Relaxed structures from a DFT study of CH on Se's site in free-standing monolayer 1T-SnSe2

They can include metastable forms and reference structures, such as a clean host or a free molecule. Learned potentials proposed many of the starting structures, and made any amorphous part.

A slab (CHSe71Sn36, net moment 1 μB), relaxed in HSE06:
109
Lattice="22.9362 0 0 -11.4681 19.8634 0 0 0 19" pbc="T T F"
Se 1.979 1.051 7.665
Se 20.964 1.078 7.747
Se -0.021 4.488 7.696
Se 5.767 1.103 7.828
Se 3.802 4.403 7.812
Se 1.918 7.746 7.849
Se -7.636 17.626 7.83
Se 9.57 1.105 7.888
Se 13.388 1.104 7.906
Se 17.201 1.106 7.89
Se 7.64 4.416 7.868
Se 11.471 4.413 7.896
Se 15.305 4.413 7.9
Se 19.146 4.397 7.887
Se -1.928 7.737 7.854
Se 5.729 7.719 7.874
Se 9.554 7.725 7.891
Se 13.38 7.723 7.897
Se 17.204 7.717 7.89
Se -3.823 11.036 7.888
Se 0.002 11.043 7.884
Se 3.827 11.042 7.898
Se 7.644 11.038 7.899
Se 11.466 11.037 7.895
Se 15.29 11.034 7.891
Se -5.73 14.338 7.881
Se -1.905 14.346 7.893
Se 1.918 14.349 7.905
Se 13.374 14.349 7.878
Se 5.737 14.352 7.909
Se 9.561 14.36 7.894
Se -3.809 17.65 7.871
Se 0.009 17.658 7.901
Se 3.827 17.658 7.908
Se 7.642 17.656 7.888
Se 11.469 17.689 7.859
Sn 1.793 3.231 9.239
Sn 0.032 0.127 9.327
Sn -7.645 19.861 9.334
Sn 19.135 0.014 9.433
Sn -1.802 3.274 9.386
Sn 5.697 3.303 9.394
Sn 9.545 3.31 9.446
Sn -3.806 6.599 9.439
Sn -0.003 6.612 9.369
Sn 3.796 6.589 9.404
Sn 7.633 6.614 9.439
Sn -5.73 9.926 9.45
Sn -1.908 9.927 9.441
Sn 1.909 9.929 9.445
Sn -7.649 13.25 9.444
Sn 11.469 13.254 9.449
Sn -9.566 16.581 9.416
Sn -5.732 16.555 9.426
Sn 9.575 16.591 9.443
Sn -3.822 19.861 9.428
Sn 11.473 0.001 9.463
Sn 15.303 0.003 9.471
Sn 13.389 3.312 9.461
Sn 17.238 3.31 9.455
Sn 11.466 6.62 9.455
Sn 15.299 6.618 9.457
Sn 5.728 9.922 9.452
Sn 9.555 9.932 9.455
Sn 13.38 9.933 9.453
Sn -3.822 13.241 9.451
Sn 0.002 13.241 9.459
Sn 3.826 13.244 9.47
Sn 7.652 13.252 9.461
Sn -1.909 16.553 9.453
Sn 1.917 16.555 9.47
Sn 5.742 16.562 9.472
C -0.057 2.191 10.239
Se 3.71 2.193 10.889
Se 1.85 5.414 10.905
Se -9.562 18.836 10.922
Se 7.598 2.209 10.985
Se 11.457 2.212 11.019
Se 15.31 2.214 11.022
Se 19.175 2.204 10.985
Se -1.861 5.489 10.959
Se 5.698 5.493 10.974
Se 9.54 5.513 11.008
Se 13.38 5.518 11.02
Se 17.219 5.515 11.015
Se -3.811 8.813 11.002
Se 0.004 8.8 10.98
Se 3.804 8.784 10.997
Se 7.635 8.817 11.01
Se 11.465 8.828 11.018
Se 15.294 8.829 11.016
Se -5.737 12.142 11.009
Se -1.911 12.132 11.012
Se 1.912 12.13 11.02
Se 5.736 12.13 11.024
Se 9.56 12.144 11.017
Se 13.38 12.148 11.011
Se -0.001 15.449 11.022
Se -7.657 15.477 10.988
Se -3.83 15.455 11.005
Se 3.829 15.451 11.032
Se 7.669 15.47 11.02
Se 11.478 15.476 11
Se -5.758 18.777 10.958
Se -1.921 18.765 11.01
Se 1.915 18.764 11.03
Se 5.756 18.771 11.019
Se 9.606 18.833 10.964
H -0.041 2.172 11.335

A slab (CHSe71Sn36, net moment 1 μB), relaxed in HSE06:
109
Lattice="22.9362 0 0 -11.4681 19.8634 0 0 0 19" pbc="T T F"
Se 1.964 1.046 7.693
Se -0.013 4.497 7.667
Se 5.759 1.098 7.848
Se 20.972 1.063 7.754
Se 3.801 4.401 7.815
Se -1.932 7.747 7.837
Se 1.928 7.755 7.834
Se 9.566 1.103 7.904
Se 13.387 1.101 7.917
Se 17.203 1.098 7.896
Se 7.638 4.412 7.879
Se 11.47 4.41 7.906
Se 15.305 4.409 7.901
Se 19.141 4.398 7.865
Se 5.733 7.719 7.877
Se 9.555 7.722 7.9
Se 13.379 7.72 7.903
Se 17.201 7.718 7.885
Se -3.827 11.041 7.89
Se 0.002 11.049 7.882
Se 3.831 11.046 7.899
Se 7.645 11.036 7.907
Se 11.466 11.034 7.905
Se 15.289 11.033 7.899
Se -5.733 14.342 7.894
Se -1.907 14.349 7.903
Se 13.373 14.348 7.895
Se 1.918 14.352 7.913
Se 5.738 14.352 7.917
Se 9.561 14.356 7.907
Se -7.642 17.632 7.854
Se -3.813 17.651 7.889
Se 0.007 17.659 7.914
Se 3.827 17.657 7.918
Se 7.647 17.656 7.899
Se 11.47 17.69 7.889
Sn 1.778 3.242 9.239
Sn -1.787 3.28 9.333
Sn 0 6.621 9.338
Sn 3.815 0.001 9.364
Sn 19.137 0.011 9.446
Sn 0.029 0.109 9.384
Sn 5.691 3.302 9.406
Sn 17.242 3.306 9.45
Sn -3.803 6.599 9.422
Sn 3.796 6.589 9.399
Sn 7.632 6.612 9.446
Sn -1.909 9.931 9.435
Sn 1.909 9.931 9.439
Sn -9.566 16.575 9.441
Sn -5.736 16.556 9.444
Sn -3.827 19.861 9.448
Sn 11.471 0.001 9.478
Sn 15.303 0.001 9.481
Sn 9.543 3.309 9.458
Sn 13.39 3.31 9.468
Sn 11.467 6.618 9.464
Sn 15.3 6.615 9.457
Sn -5.729 9.924 9.452
Sn 5.727 9.92 9.457
Sn 9.555 9.929 9.465
Sn 13.38 9.93 9.462
Sn -7.649 13.247 9.456
Sn -3.823 13.242 9.459
Sn 0.001 13.242 9.464
Sn 3.827 13.244 9.476
Sn 7.651 13.248 9.47
Sn 11.469 13.249 9.463
Sn -1.911 16.554 9.467
Sn 1.916 16.555 9.481
Sn 5.743 16.561 9.481
Sn 9.574 16.582 9.46
C -0.049 2.164 10.237
Se 3.699 2.202 10.904
Se 1.84 5.421 10.892
Se -1.849 5.475 10.928
Se 7.595 2.211 11
Se 11.461 2.212 11.03
Se 15.32 2.216 11.027
Se 19.2 2.214 10.97
Se 5.692 5.495 10.979
Se 9.541 5.512 11.018
Se 13.385 5.516 11.025
Se 17.23 5.512 11.006
Se -3.805 8.803 10.996
Se 0.002 8.796 10.966
Se 3.8 8.782 10.994
Se 7.633 8.814 11.018
Se 11.467 8.824 11.027
Se 15.298 8.822 11.019
Se -5.733 12.134 11.017
Se -1.911 12.128 11.015
Se 1.91 12.126 11.022
Se 5.733 12.126 11.03
Se 9.558 12.138 11.029
Se 13.381 12.14 11.023
Se -0.002 15.447 11.033
Se 3.829 15.449 11.041
Se -7.653 15.467 11.006
Se -3.83 15.452 11.019
Se 7.663 15.463 11.03
Se 11.476 15.465 11.019
Se -9.554 18.818 10.958
Se -5.758 18.776 10.98
Se -1.921 18.764 11.026
Se 1.916 18.764 11.041
Se 5.754 18.771 11.029
Se 9.591 18.815 10.988
H -0.071 2.18 11.333

A slab (CHSe71Sn36, charge -1), relaxed in r2SCAN+rVV10:
109
Lattice="22.8928 0 0 -11.4464 19.8258 0 0 0 19" pbc="T T F"
Se 1.987 1.055 7.665
Se 20.909 1.058 7.666
Se -0.002 4.496 7.664
Se 5.757 1.102 7.825
Se 17.138 1.104 7.82
Se 3.78 4.383 7.841
Se 19.114 4.385 7.842
Se -1.925 7.737 7.82
Se 1.925 7.736 7.817
Se -0.002 11.026 7.848
Se -7.614 17.594 7.825
Se 3.805 17.619 7.847
Se 7.617 17.597 7.816
Se 11.449 17.665 7.841
Se 9.545 1.102 7.869
Se 13.346 1.103 7.866
Se 7.624 4.405 7.866
Se 11.446 4.405 7.879
Se 15.268 4.408 7.866
Se 5.721 7.701 7.859
Se 9.54 7.708 7.877
Se 13.356 7.709 7.881
Se 17.172 7.704 7.866
Se -3.821 11.021 7.866
Se 3.819 11.02 7.855
Se 7.633 11.014 7.868
Se 11.449 11.015 7.877
Se 15.263 11.015 7.879
Se -5.72 14.313 7.87
Se -1.909 14.32 7.867
Se 1.906 14.32 7.86
Se 5.721 14.313 7.855
Se 9.546 14.325 7.859
Se 13.352 14.324 7.865
Se -3.806 17.618 7.857
Se -0.001 17.624 7.867
Sn 3.788 0.016 9.343
Sn 19.105 0.017 9.34
Sn 0.002 0.178 9.336
Sn -1.753 3.217 9.339
Sn 1.754 3.216 9.335
Sn 0.001 6.578 9.339
Sn 7.619 0.003 9.431
Sn 11.447 0.003 9.446
Sn 15.275 0.004 9.423
Sn 5.671 3.295 9.416
Sn 9.525 3.303 9.447
Sn 13.369 3.303 9.445
Sn 17.222 3.297 9.414
Sn -3.782 6.568 9.415
Sn 3.783 6.568 9.412
Sn 7.615 6.599 9.441
Sn 15.278 6.6 9.446
Sn -5.715 9.902 9.446
Sn -1.905 9.901 9.424
Sn 1.905 9.901 9.417
Sn 5.716 9.902 9.433
Sn 9.537 9.914 9.447
Sn -7.636 13.23 9.447
Sn -3.817 13.216 9.446
Sn 0 13.213 9.434
Sn 3.818 13.216 9.433
Sn 7.638 13.23 9.434
Sn 11.447 13.236 9.441
Sn -5.731 16.531 9.431
Sn -1.911 16.524 9.441
Sn 1.912 16.524 9.434
Sn 5.733 16.53 9.417
Sn -9.557 16.57 9.416
Sn 9.557 16.572 9.41
Sn 11.447 6.606 9.453
Sn 13.356 9.914 9.453
C 0.002 2.204 10.241
Se 3.754 2.181 10.942
Se 19.139 2.181 10.941
Se -1.857 5.467 10.941
Se 1.859 5.466 10.939
Se -9.55 18.789 10.943
Se 9.55 18.788 10.939
Se 7.605 2.209 11.004
Se 11.447 2.206 11.021
Se 15.289 2.207 11.001
Se 5.702 5.497 11.002
Se 9.532 5.507 11.022
Se 13.36 5.506 11.024
Se 17.191 5.495 11.005
Se -3.805 8.786 11.001
Se 0.002 8.784 10.966
Se 3.807 8.789 10.993
Se 7.625 8.809 11.015
Se 11.445 8.813 11.028
Se 15.266 8.807 11.024
Se -5.725 12.114 11.021
Se -1.905 12.108 11.01
Se 1.91 12.108 11.002
Se 5.726 12.115 11.007
Se 9.538 12.122 11.016
Se 13.351 12.122 11.022
Se -7.649 15.44 11.004
Se -3.821 15.423 11.015
Se 0.003 15.419 11.011
Se 3.824 15.423 11.002
Se 7.647 15.439 10.993
Se 11.445 15.444 11.002
Se -5.748 18.739 10.975
Se -1.912 18.728 11.015
Se 1.917 18.727 11.009
Se 5.748 18.737 10.966
H 0.007 2.204 11.336

A slab (CHSe71Sn36, charge -1), relaxed in HSE06:
109
Lattice="22.9362 0 0 -11.4681 19.8634 0 0 0 19" pbc="T T F"
Se 1.99 1.058 7.675
Se 20.948 1.06 7.679
Se -0.002 4.505 7.677
Se 5.766 1.105 7.83
Se 17.172 1.106 7.831
Se -1.928 7.75 7.831
Se 1.929 7.75 7.83
Se -7.631 17.629 7.83
Se 7.632 17.63 7.83
Se 9.563 1.104 7.871
Se 13.373 1.104 7.871
Se 3.781 4.39 7.855
Se 7.635 4.413 7.871
Se 11.468 4.413 7.88
Se 15.3 4.414 7.871
Se 19.155 4.39 7.857
Se 5.729 7.715 7.87
Se 9.555 7.724 7.88
Se 13.381 7.724 7.881
Se 17.207 7.717 7.872
Se -3.826 11.04 7.871
Se 0 11.045 7.858
Se 3.826 11.04 7.869
Se 7.645 11.036 7.878
Se 11.468 11.038 7.88
Se 15.292 11.036 7.88
Se -5.731 14.341 7.871
Se -1.912 14.346 7.871
Se 1.912 14.346 7.869
Se 5.732 14.34 7.868
Se 9.562 14.355 7.87
Se 13.375 14.355 7.871
Se -3.814 17.651 7.859
Se 0 17.657 7.871
Se 3.814 17.652 7.858
Se 11.469 17.705 7.855
Sn 3.795 0.016 9.336
Sn 19.142 0.017 9.338
Sn 0.002 0.183 9.339
Sn -1.754 3.22 9.343
Sn 1.754 3.22 9.337
Sn 0 6.589 9.338
Sn 7.633 0.003 9.419
Sn 11.468 0.003 9.434
Sn 15.303 0.004 9.418
Sn 5.681 3.301 9.41
Sn 9.542 3.309 9.434
Sn 13.394 3.31 9.434
Sn 17.255 3.302 9.411
Sn -3.789 6.579 9.411
Sn 3.789 6.579 9.41
Sn 7.629 6.612 9.432
Sn 11.468 6.619 9.438
Sn 15.307 6.612 9.433
Sn -5.726 9.92 9.434
Sn -1.908 9.919 9.419
Sn 1.908 9.919 9.417
Sn 5.726 9.92 9.432
Sn 9.555 9.933 9.437
Sn 13.381 9.933 9.438
Sn -3.826 13.241 9.434
Sn 0 13.237 9.427
Sn 3.826 13.241 9.432
Sn -7.652 13.256 9.434
Sn 7.652 13.256 9.431
Sn 11.468 13.262 9.432
Sn -9.576 16.604 9.41
Sn -5.743 16.562 9.419
Sn -1.915 16.555 9.428
Sn 1.916 16.555 9.427
Sn 5.744 16.562 9.417
Sn 9.576 16.605 9.409
C 0.002 2.208 10.231
Se 3.762 2.183 10.925
Se 19.173 2.184 10.927
Se -1.861 5.477 10.926
Se 1.862 5.476 10.925
Se 0 8.801 10.95
Se -9.566 18.824 10.925
Se 5.758 18.773 10.949
Se 9.568 18.824 10.925
Se 7.621 2.211 10.979
Se 11.468 2.211 10.994
Se 15.315 2.211 10.979
Se 5.714 5.506 10.982
Se 9.551 5.517 10.996
Se 13.384 5.517 10.996
Se 17.221 5.506 10.984
Se -3.814 8.805 10.979
Se 3.814 8.805 10.978
Se 7.642 8.824 10.994
Se 11.467 8.829 11
Se 15.294 8.824 10.996
Se -5.737 12.137 10.994
Se -1.911 12.132 10.987
Se 1.912 12.132 10.985
Se 5.737 12.137 10.991
Se 9.559 12.144 10.994
Se 13.377 12.144 10.996
Se 0 15.449 10.987
Se -7.662 15.469 10.979
Se -3.828 15.453 10.987
Se 3.829 15.453 10.985
Se 7.662 15.469 10.977
Se 11.468 15.473 10.982
Se -5.757 18.773 10.95
Se -1.917 18.763 10.987
Se 1.918 18.763 10.986
H 0.006 2.209 11.325

A slab (CHSe71Sn36, charge -2, net moment 1 μB), relaxed in r2SCAN+rVV10:
109
Lattice="22.8928 0 0 -11.4464 19.8258 0 0 0 19" pbc="T T F"
Se 1.978 1.061 7.662
Se 20.915 1.062 7.662
Se -0.001 4.486 7.664
Se 5.758 1.108 7.817
Se 17.135 1.109 7.818
Se 3.777 4.382 7.843
Se 19.116 4.382 7.846
Se -1.93 7.737 7.824
Se 1.929 7.737 7.822
Se -0.001 11.018 7.848
Se -7.619 17.587 7.818
Se -3.809 17.615 7.844
Se 3.808 17.616 7.842
Se 7.619 17.588 7.816
Se 11.447 17.665 7.841
Se 9.536 1.109 7.853
Se 13.356 1.109 7.853
Se 7.62 4.395 7.858
Se 11.447 4.403 7.868
Se 15.273 4.396 7.86
Se 5.711 7.706 7.858
Se 9.545 7.714 7.866
Se 13.35 7.715 7.869
Se 17.182 7.706 7.863
Se -3.82 11.005 7.86
Se 3.819 11.005 7.856
Se 7.63 11.011 7.867
Se 11.448 11.004 7.867
Se 15.264 11.011 7.871
Se -5.729 14.317 7.857
Se -1.902 14.322 7.855
Se 1.901 14.322 7.852
Se 5.729 14.318 7.853
Se 9.537 14.332 7.856
Se 13.357 14.332 7.858
Se -0.001 17.611 7.852
Sn 3.789 0.015 9.339
Sn 19.104 0.015 9.339
Sn 0 0.178 9.335
Sn -1.752 3.214 9.338
Sn 1.752 3.214 9.337
Sn 0 6.576 9.345
Sn 7.62 0.002 9.418
Sn 11.446 0.002 9.432
Sn 15.273 0.002 9.418
Sn 5.671 3.295 9.414
Sn 9.525 3.302 9.435
Sn 13.368 3.302 9.436
Sn 17.222 3.295 9.417
Sn -3.782 6.566 9.421
Sn 3.783 6.566 9.416
Sn 7.616 6.599 9.436
Sn 11.446 6.606 9.441
Sn 15.277 6.599 9.44
Sn -5.715 9.9 9.442
Sn -1.905 9.9 9.426
Sn 1.905 9.9 9.423
Sn 5.715 9.9 9.436
Sn 9.537 9.913 9.44
Sn 13.356 9.913 9.443
Sn -7.637 13.229 9.438
Sn -3.818 13.214 9.438
Sn 0 13.211 9.429
Sn 3.818 13.214 9.433
Sn 7.637 13.229 9.434
Sn 11.446 13.234 9.435
Sn -5.732 16.529 9.42
Sn -1.912 16.522 9.427
Sn 1.912 16.522 9.424
Sn 5.732 16.529 9.417
Sn -9.558 16.57 9.414
Sn 9.558 16.57 9.412
C 0 2.201 10.242
Se 3.753 2.186 10.942
Se 19.14 2.185 10.943
Se -1.861 5.457 10.947
Se 1.863 5.457 10.945
Se -9.556 18.785 10.941
Se 9.555 18.785 10.941
Se 7.606 2.207 10.995
Se 11.446 2.215 11.01
Se 15.286 2.206 10.996
Se 5.697 5.488 11.004
Se 9.54 5.498 11.015
Se 13.351 5.498 11.017
Se 17.196 5.487 11.008
Se -3.806 8.789 11.002
Se 0.001 8.792 10.973
Se 3.807 8.789 10.998
Se 7.628 8.817 11.015
Se 11.446 8.812 11.019
Se 15.264 8.817 11.019
Se -5.733 12.108 11.016
Se -1.899 12.103 11.008
Se 1.9 12.103 11.005
Se 5.733 12.108 11.011
Se 9.533 12.114 11.014
Se 13.358 12.114 11.017
Se -7.647 15.441 10.997
Se -3.82 15.435 11.005
Se 0.001 15.422 11.001
Se 3.821 15.434 11.001
Se 7.646 15.44 10.994
Se 11.446 15.453 11.002
Se -5.74 18.732 10.967
Se -1.921 18.719 11.002
Se 1.921 18.719 11.001
Se 5.74 18.731 10.966
H 0 2.201 11.338

A slab (CHSe71Sn36, charge +2, net moment 1 μB), relaxed in HSE06:
109
Lattice="22.9362 0 0 -11.4681 19.8634 0 0 0 19" pbc="T T F"
Se 1.888 0.988 7.599
Se 11.447 17.432 7.645
Se -0.104 4.579 7.657
Se 5.854 7.796 7.72
Se 5.769 1.109 7.783
Se 3.719 4.463 7.823
Se -1.97 7.805 7.803
Se 13.394 14.281 7.809
Se -7.64 17.631 7.785
Se 9.592 1.112 7.894
Se 7.629 4.419 7.857
Se 11.488 4.407 7.922
Se 1.923 7.722 7.88
Se 9.59 7.717 7.864
Se 13.384 7.709 7.894
Se 17.158 7.736 7.851
Se 7.655 11.048 7.873
Se 11.472 11.012 7.858
Se 15.286 11.028 7.856
Se -3.832 11.074 7.858
Se 0.011 11.055 7.894
Se 3.826 11.051 7.905
Se 9.532 14.3 7.861
Se -5.728 14.351 7.855
Se -1.893 14.363 7.895
Se 1.93 14.366 7.932
Se 5.742 14.366 7.935
Se -3.799 17.664 7.861
Se 0.034 17.674 7.927
Se 7.66 17.699 7.932
Se 13.432 1.114 7.962
Se 17.272 1.131 7.999
Se 21.143 1.223 7.998
Se 15.334 4.4 7.963
Se 19.18 4.385 7.991
Se 3.853 17.686 7.964
Sn 1.795 3.138 9.001
Sn 11.464 19.544 9.061
Sn 4.018 6.771 9.174
Sn -0.105 6.664 9.281
Sn 13.409 16.476 9.322
Sn -7.594 19.84 9.305
Sn 7.67 -0.002 9.417
Sn 5.726 3.281 9.385
Sn 7.695 6.618 9.398
Sn 19.029 6.698 9.384
Sn 9.571 9.926 9.432
Sn 13.382 9.924 9.441
Sn -5.751 9.969 9.425
Sn -1.936 9.977 9.424
Sn 5.759 9.984 9.429
Sn -7.636 13.234 9.417
Sn 11.473 13.21 9.41
Sn -3.818 13.262 9.439
Sn -5.709 16.546 9.404
Sn 9.519 16.477 9.418
Sn 11.496 0.007 9.498
Sn 9.572 3.301 9.459
Sn 13.409 3.313 9.518
Sn 11.481 6.615 9.467
Sn 15.273 6.622 9.479
Sn 1.902 9.969 9.466
Sn 7.644 13.232 9.473
Sn 0.006 13.27 9.476
Sn 3.826 13.267 9.496
Sn -1.893 16.566 9.463
Sn 1.927 16.572 9.514
Sn 5.744 16.569 9.515
Sn 15.325 0.014 9.551
Sn 19.15 0.026 9.56
Sn 17.259 3.332 9.57
Sn -1.754 3.449 9.586
C 0.317 3.334 10.603
Se 3.716 2.203 10.79
Se -9.633 18.86 10.801
Se 5.607 5.531 10.892
Se 3.819 8.747 10.948
Se 11.5 15.463 10.93
Se 9.69 18.745 10.932
Se -5.766 18.77 10.942
Se 7.605 2.213 10.981
Se 9.516 5.513 11.016
Se -0.001 8.752 10.96
Se 7.621 8.803 10.97
Se 11.459 8.828 11.013
Se 15.295 8.847 11.01
Se -3.85 8.881 10.978
Se -1.906 12.139 11.017
Se 1.912 12.132 11.05
Se 5.735 12.12 11.045
Se 9.57 12.127 11.006
Se 13.381 12.147 10.986
Se -5.744 12.173 10.999
Se 7.671 15.436 11.049
Se -7.666 15.49 10.957
Se -3.828 15.462 11.005
Se -1.926 18.774 11.024
Se 11.468 2.214 11.057
Se 15.342 2.222 11.109
Se 19.278 2.226 11.109
Se 13.37 5.529 11.062
Se 17.214 5.575 11.061
Se -2.045 5.694 11.082
Se 0 15.46 11.052
Se 3.836 15.453 11.077
Se 1.924 18.771 11.087
Se 5.783 18.762 11.105
H 0.385 2.589 11.401
Se 0.747 5.027 11.381

A slab (CHSe71Sn36, charge +1, net moment 2 μB), relaxed in HSE06:
109
Lattice="22.9362 0 0 -11.4681 19.8634 0 0 0 19" pbc="T T F"
Se 1.966 1.073 7.685
Se 20.973 1.074 7.681
Se 0.001 4.476 7.684
Se 5.742 1.105 7.844
Se 17.193 1.105 7.835
Se 3.812 4.408 7.812
Se 19.125 4.409 7.804
Se -1.916 7.733 7.84
Se 1.918 7.731 7.844
Se -7.641 17.648 7.842
Se 7.642 17.647 7.835
Se 11.469 17.669 7.805
Se 9.555 1.103 7.883
Se 13.378 1.103 7.879
Se 7.636 4.415 7.861
Se 11.466 4.414 7.872
Se 15.297 4.416 7.852
Se 5.73 7.717 7.861
Se 9.554 7.723 7.871
Se 13.379 7.724 7.867
Se 17.204 7.719 7.853
Se -3.822 11.036 7.882
Se 0 11.038 7.881
Se 3.822 11.034 7.884
Se 7.644 11.034 7.873
Se 11.467 11.036 7.868
Se 15.29 11.036 7.87
Se -5.733 14.347 7.882
Se -1.911 14.346 7.895
Se 1.909 14.345 7.893
Se 5.733 14.345 7.88
Se 9.561 14.35 7.854
Se 13.375 14.351 7.855
Se -3.82 17.655 7.882
Se -0.002 17.655 7.893
Se 3.818 17.654 7.876
Sn 0 0.087 9.258
Sn -1.836 3.267 9.258
Sn 1.835 3.266 9.262
Sn 5.713 3.308 9.404
Sn 9.551 3.311 9.434
Sn 13.385 3.311 9.429
Sn 17.221 3.309 9.394
Sn -3.812 6.605 9.396
Sn -0.001 6.627 9.374
Sn 3.81 6.605 9.405
Sn 7.64 6.618 9.431
Sn 11.468 6.62 9.434
Sn 15.295 6.619 9.423
Sn -5.732 9.927 9.43
Sn -1.909 9.934 9.439
Sn 1.907 9.934 9.441
Sn 5.731 9.927 9.435
Sn 9.556 9.932 9.435
Sn 13.38 9.932 9.432
Sn -7.649 13.247 9.431
Sn 7.648 13.247 9.431
Sn 11.468 13.247 9.425
Sn -9.565 16.57 9.398
Sn -5.731 16.554 9.44
Sn 5.73 16.554 9.434
Sn 9.565 16.57 9.395
Sn -7.641 19.86 9.375
Sn -3.823 19.859 9.441
Sn 3.822 19.859 9.433
Sn 7.64 19.86 9.366
Sn -3.822 13.243 9.453
Sn -0.001 13.243 9.46
Sn 3.821 13.243 9.452
Sn -1.911 16.552 9.46
Sn 1.91 16.552 9.457
Sn -0.001 19.861 9.451
C 0 2.206 10.222
Se 3.718 2.203 10.913
Se 19.214 2.204 10.905
Se -1.86 5.43 10.908
Se 1.855 5.429 10.912
Se -9.607 18.849 10.909
Se 9.604 18.85 10.905
Se 7.607 2.21 10.991
Se 11.469 2.212 11.003
Se 15.33 2.21 10.983
Se 5.703 5.499 10.976
Se 9.547 5.513 10.996
Se 13.39 5.513 10.991
Se 17.232 5.499 10.966
Se -3.808 8.792 10.987
Se -0.001 8.798 10.983
Se 3.806 8.793 10.992
Se 7.637 8.822 10.996
Se 11.469 8.828 10.997
Se 15.299 8.821 10.991
Se -5.739 12.135 11.004
Se -1.914 12.129 11.015
Se 1.913 12.13 11.015
Se 5.739 12.138 11.004
Se 13.377 12.149 10.992
Se 9.558 12.15 10.992
Se 0 15.45 11.023
Se -7.669 15.48 10.988
Se -3.832 15.452 11.016
Se 3.833 15.453 11.011
Se 7.667 15.482 10.984
Se 11.467 15.485 10.968
Se -5.761 18.774 10.984
Se -1.918 18.766 11.015
Se 1.92 18.767 11.011
Se 5.76 18.775 10.975
H -0.001 2.205 11.319

A slab (CHSe71Sn36, charge +1), relaxed in HSE06:
109
Lattice="22.9362 0 0 -11.4681 19.8634 0 0 0 19" pbc="T T F"
Se 1.891 0.939 7.576
Se -0.149 4.641 7.701
Se 11.423 17.417 7.703
Se 5.786 1.086 7.785
Se 3.73 4.45 7.82
Se 5.782 7.77 7.841
Se -7.648 17.606 7.819
Se 9.595 1.097 7.934
Se 7.613 4.412 7.9
Se 9.548 7.707 7.931
Se 11.443 11 7.926
Se 15.277 11.012 7.929
Se -5.736 14.335 7.917
Se 9.505 14.291 7.939
Se 13.376 14.267 7.868
Se -3.797 17.642 7.904
Se 13.432 1.101 8.025
Se 11.471 4.396 7.967
Se 15.326 4.389 8.027
Se 1.871 7.723 8.016
Se 13.364 7.7 7.953
Se 17.171 7.718 7.958
Se -1.951 7.792 7.971
Se 3.8 11.043 8.018
Se 7.614 11.028 7.967
Se -3.835 11.058 7.96
Se -0.006 11.052 8.007
Se -1.899 14.35 7.975
Se 1.92 14.361 8.024
Se 5.725 14.363 8.027
Se 0.032 17.661 7.994
Se 3.847 17.682 8.047
Se 7.649 17.708 8.02
Se 17.277 1.127 8.094
Se 21.154 1.265 8.123
Se 19.183 4.362 8.099
Sn 1.734 3.157 8.911
Sn 11.467 19.551 9.094
Sn 3.922 6.707 9.295
Sn -7.608 19.849 9.298
Sn 5.693 3.258 9.396
Sn -5.722 16.54 9.447
Sn 13.394 16.476 9.369
Sn -3.812 19.852 9.443
Sn 9.55 3.291 9.496
Sn -0.108 6.637 9.526
Sn 7.641 6.599 9.467
Sn 11.448 6.602 9.514
Sn 15.255 6.61 9.544
Sn 19.03 6.662 9.533
Sn 5.719 9.949 9.537
Sn 9.54 9.91 9.504
Sn 13.362 9.912 9.501
Sn 17.176 9.953 9.515
Sn -3.831 13.249 9.517
Sn 11.452 13.202 9.473
Sn 15.284 13.225 9.476
Sn 9.504 16.479 9.493
Sn -1.904 16.556 9.524
Sn 11.488 0.002 9.552
Sn 15.328 0.015 9.63
Sn 13.4 3.309 9.568
Sn -1.947 9.954 9.557
Sn 1.877 9.954 9.593
Sn 7.622 13.217 9.557
Sn -0.007 13.256 9.57
Sn 3.812 13.26 9.593
Sn 1.92 16.567 9.594
Sn 5.741 16.576 9.601
Sn 19.172 0.055 9.661
Sn 17.268 3.338 9.661
Sn -1.708 3.538 9.747
C 0.415 3.396 10.613
Se 3.708 2.173 10.774
Se -9.637 18.856 10.826
Se 7.589 2.2 11.003
Se 5.584 5.486 10.953
Se 13.359 12.14 11.043
Se -7.685 15.489 11.004
Se 11.491 15.454 10.988
Se 9.698 18.732 11.001
Se -5.785 18.765 10.958
Se 11.451 2.21 11.1
Se 9.486 5.495 11.062
Se 13.323 5.522 11.111
Se 3.803 8.727 11.065
Se -0.011 8.817 11.119
Se 7.608 8.783 11.054
Se 11.436 8.815 11.069
Se 15.255 8.842 11.078
Se -3.895 8.899 11.1
Se 5.722 12.11 11.138
Se 9.556 12.116 11.077
Se -5.776 12.179 11.071
Se -1.932 12.155 11.113
Se 7.662 15.427 11.128
Se -3.849 15.463 11.062
Se -0.016 15.464 11.127
Se -1.944 18.771 11.068
Se 15.323 2.222 11.175
Se 19.276 2.247 11.218
Se 17.13 5.571 11.152
Se -2.104 5.771 11.193
Se 1.907 12.149 11.153
Se 3.832 15.461 11.161
Se 1.911 18.772 11.154
Se 5.784 18.768 11.189
Se 1.175 5.072 11.277
H 0.528 2.673 11.424
